Simulation summary

At the DFT (PBEsol) level, the (10-10) hexagonal RbNiBr3 surface (space group P6_3/mmc) (t_film = 6.3 Å) (remark: not the ground state) shows an E_vac − E_CBM of 4.05 eV.